1. polar orthorhombic (Pca21) Hf0.5Zr0.5O2 with Fe on 18.8% of the cation sites and compensating vacancies on 4.69% of the O sites, stress-free, one quasi-random Hf13Zr13Fe6O61 cell: PBEsol (remark: not checked against measurements; the gap is narrow, which makes responses unsure; an electronic state is unsure) VRH bulk modulus 184 GPa, modulus of rigidity (Hill average) 80 GPa
2. SiO₂(101) (α-cristobalite, 4.9 single silanols per nm² as prepared) after adsorption of HCl to a coverage of 0.6 per nm², reaction HCl(g) → HCl(surface, split or whole), simulation cell with a 1.63 nm² cross-section parallel to the surface: HSE06//r²SCAN+rVV10 (remark: not checked against measurements) coverage-averaged reaction energy, 0 → this coverage -0.36 eV
3. free-standing brookite TiO₂(001) slab with 6 cation layers, reference cell for hkl: 9.2 × 5.4 × 5.1 Å, adsorbate loading per face: 1 NH₃ per 50 Å²: r²SCAN+rVV10 (remark: not checked against measurements) average bond length d_avg in cation layer 1 from the surface (mean of both sides of the slab) 1.883 Å, average bond length d_avg in cation layer 2 from the surface (mean of both sides of the slab) 1.939 Å, average bond length d_avg in cation layer 3 from the surface (mean of both sides of the slab) 1.942 Å
4. amorphous In-Ga-Zn oxide (In:Ga:Zn = 1:3:2), O atom (of a hydroxyl; neighbours Ga at 1.84 Å (which has 4 O), In at 2.17 Å (6 O); H at 0.997 Å; 1.0 Å from the defect) at interstitial H (charge +1; as a hydroxyl; nearest metals Zn at 2.4 Å, Ga at 2.4 Å, In at 2.7 Å, Zn at 3.1 Å and In at 3.1 Å): r²SCAN with half a core hole (remark: such values missed their lab check; a learned potential made the glass) ΔE_onset (O K-edge XAS, relative to the same atom without the defect) 1.79 eV, defect-induced shift of the same atom's O K-edge absorption centroid 1.52 eV
5. gas-phase reaction Al(iBu)Cl2 → AlHCl2 + Me2C=CH2: ωB97M(2)//PBE0-D3(BJ) (remark: the same calculation in ωB97M-V missed its lab check) one-step enthalpy of the transition state relative to the reactants at 298 K 122.8 kJ/mol
6. boron substituting for a threefold-coordinated silicon atom bonded to three nitrogen atoms close to the interface of SiO₂ on Si₃N₄, in the amorphous Si₃N₄, 6.8 Å away from interface 1: HISS (remark: one site in one model; not checked against measurements) passivation reaction energy (negative if exothermic) exchanging atoms with α-rhombohedral B and Si (Fermi level at mid-gap of amorphous Si3N4) -0.58 eV
7. gas-phase reaction InH2Me → InHMe + H: PBE0-D3(BJ) (remark: not checked against measurements) bond dissociation enthalpy (BDE) at 298 K 286.6 kJ/mol, molar reaction entropy Δ_rS_m at 298 K and 1 bar 116 J/(mol K)
8. TS of the protolysis ZrCl₄(g) + HI(g) → ZrCl₃I(g) + HCl(g), S = 0 pathway: ωB97X-D3(BJ) magnitude of the imaginary wavenumber 455 cm⁻¹, q_Hirshfeld (first reactant fragment) -0.05 e